Q: What does HSE06 give for the (010) surface of PbSn3Te4 (space group Cmmm) (ending in PbSnTe2 over Sn2Te2, from the bulk band edges)?
A: The E_vac − E_VBM is 3.78 eV.

Q: What does r2SCAN with HSE06 band edges give for an Al_Mg center in cubic magnesium nitride (growth conditions most conducive to defect formation)?
A: The midgap formation energy is -0.57 eV.

Task: estimate the HSE06 result for a (110)-oriented GdLa15O24 surface (space group C2) (outermost layer LaO2, subsurface La3O4, from the bulk band edges).
Answer: conduction band minimum below the vacuum level 0.02 eV

Q: What does r2SCAN give for the (01-1) surface of WMoO4 (space group P-1) (ending in 2 O over WMo)?
A: The surface formation energy is 1.54 J/m^2.

Task: estimate the HSE06 result for a statistically disordered mixed crystal of Cu2CdSiSe2S2 (space group Pmn21).
Answer: calculated band gap with SOC 1.91 eV and calculated Eg bowing factor 0.14 eV

Q: What does r2SCAN give for the (10-14) surface of AgBiS2 (space group R-3m) (ending in AgBiS2 over AgBiS2)?
A: The outward relaxation of surface S atoms relative to the slab center is -0.04 angstrom, the outward relaxation of surface Ag atoms relative to the slab center is -0.09 angstrom and the outward relaxation of surface Bi atoms relative to the slab center is 0.04 angstrom.

Task: estimate the r2SCAN+rVV10 result for a (001)-oriented Ca2Sr2As2O surface (space group I4/mmm) (outermost layer Sr, subsurface As, from the bulk band edges).
Answer: conduction band minimum below the vacuum level 1.73 eV

Q: What does HSE06 give for the (001) surface of Y4C7 (space group P21/c) (ending in Y over 2 C, from the bulk band edges)?
A: The conduction band minimum below the vacuum level is 2.09 eV.

Q: What does r2SCAN with HSE06 band edges give for a C_O center in orthorhombic scandium molybdate (Wyckoff 8d, x = 0.17, y = 0.36, z = 0.2) (remark: further charges may be stable)?
A: The transition level ε(1-/2-) measured from the VBM is 4.25 eV and the transition level ε(1-/2-) measured down from the CBM is 0.90 eV.

Task: estimate the r2SCAN+U result for a (001)-oriented MnNaK2O4 surface (space group Fddd) (outermost layer K, subsurface Na).
Answer: μ_loc (topmost Mn atoms) 1.54 μ_B

Q: What does r2SCAN give for a (10-11)-oriented Al7Au3Dy surface (space group R-3c) (outermost layer AuAl, subsurface Dy and, on the other side, outermost layer Al, subsurface Al and AuAl)?
A: The mean surface energy γ is 1.39 J/m^2 and the azimuthally averaged mean surface stress (tensile > 0) is 0.7 N/m.

Task: estimate the HSE06 result for the (Al_Si–Cl_C) defect complex in 4H-silicon carbide.
Answer: transition level ε(2+/1+) measured from the VBM 2.18 eV, transition level ε(2+/1+) measured down from the CBM 0.96 eV, transition level ε(1+/0) measured from the VBM 2.49 eV, transition level ε(1+/0) measured down from the CBM 0.65 eV, transition level ε(0/1-) measured from the VBM 2.91 eV and transition level ε(0/1-) measured down from the CBM 0.23 eV

Q: What does r2SCAN+rVV10 with HSE06 band edges give for N on S's site in BiInS3 (space group Pnma) (site 4c at 0.31 0.25 0.71)?
A: The ZPL of the conduction-band-to-defect transition (initial charge state 0) is 1.39 eV, the lattice relaxation energy for electron capture by the 0 charge state is 0.60 eV, the average phonon energy for electron capture in charge state 0 is 22 meV, the Huang–Rhys factor (lower bound) for electron capture in the 0 charge state is 26.6, the classical NMP barrier (e⁻ capture, initial charge state 0) is 0.26 eV and the emission peak energy for radiative electron capture in charge state 0 is 0.79 eV.

Q: What does r2SCAN give for a (0001)-oriented InSc2Se surface (space group P63/mmc) (outermost layer a half layer of Se, subsurface Sc)?
A: The outward relaxation of surface Se atoms relative to the slab center is -0.04 angstrom.

Q: What does RPA+ on r2SCAN's orbitals give for Sb_i migration in wurtzite zinc oxide (3+ charge state) (remark: In r2SCAN a form with the displaced host atom further from the guest, or the host further rearranged, lies up to 0.3 eV below the lowest compact form; this method missed its lab check)?
A: The hopping barrier within the (0 0 1) plane is 1.06 eV.

Task: estimate the r2SCAN with HSE06 band edges result for F on Se's site in Mg2ZnSeS2 (space group Cmc21).
Answer: transition level ε(1+/0) measured from the VBM 2.71 eV and transition level ε(1+/0) measured down from the CBM 1.10 eV

Task: estimate the r2SCAN result for the (Be_B–Be_B) defect complex in hexagonal boron nitride.
Answer: transition level ε(1+/0) measured from the VBM -0.21 eV, transition level ε(0/1-) measured from the VBM 0.61 eV and transition level ε(1-/2-) measured from the VBM 1.87 eV

Task: estimate the r2SCAN with HSE06 band edges result for a H_i center in HfCu2Te2S (space group C2/m).
Answer: ZPL of the conduction-band-to-defect transition (initial charge state +1) 0.23 eV and lattice relaxation energy for electron capture by the +1 charge state 0.32 eV

Q: What does r2SCAN give for the (100) surface of CeZn3 (space group Pnma) (ending in Zn over Zn and CeZn)?
A: The work function φ is 3.92 eV.

Q: What does HSE06 give for a (100)-oriented sodium magnesium fluoride surface (space group Pnma) (outermost layer 2 F, subsurface Na, from the bulk band edges)?
A: The E_vac − E_VBM is 10.49 eV.

Q: What does HSE06 give for the (Sc_Hf–F_i) defect complex in monoclinic hafnium oxide (space group P21/c) (remark: the host may rearrange around Sc_Hf–F_i(-1); Sc_Hf–F_i can rearrange into a lower defect; the host may rearrange around F_i(0); F_i can rearrange into a lower defect)?
A: The pairing energy for (Sc_Hf-F_i)^1- formed from Sc_Hf^1- + F_i^0 (energy cost of separating the pair) is 0.22 eV.

Q: What does r2SCAN with HSE06 band edges give for a Ba_La center in LaBa2SbO6 (space group R-3)?
A: The unpaired electron count at charge +1 is 0.00, the unpaired electron count at charge 0 is 1 and the unpaired electron count at charge -1 is 0.00.

Task: estimate the r2SCAN+rVV10 result for CoYB (space group P4/nmm).
Answer: heat of formation -0.46 eV atom⁻¹

Q: What does r2SCAN with HSE06 band edges give for a Zn_Be center in BeZnGe2N4 (space group I-4) (assuming phase equilibrium with the bulk decomposition products)?
A: The midgap formation energy is 0.23 eV.